Computed values

According to DFT (r2SCAN), hcp Re in P63/mmc (at 10 GPa) has a change in volume of -2.357 %.

According to DFT (PBE), YZrS₂ in R3̄m (pressure: 3 GPa) has a change in volume of -2.514 %.

According to DFT (r2SCAN), Hf3SnO8 in P-4m2 (at 6 GPa) has a change in volume of -2.923 %.

According to DFT (PBE), FeNi₅ in P3̄m1 (pressure: 2 GPa) has a change in volume of -1.010 %.

According to DFT (PBE), Rb₃NbSe₄ in I4̄2m (pressure: 1.5 GPa) has a change in volume of -8.896 %.

At the DFT (PBE) level, NaEuZn₂ in P4/mmm (pressure: 2 GPa) shows a change in volume of -7.316 %.

According to DFT (PBEsol), MgReSbBi in I4/mmm (pressure: 2 GPa) has a change in volume of -2.606 %.

According to DFT (PBEsol), AgTaP₂ in R3̄m (pressure: 10 GPa) has a change in volume of -7.555 %.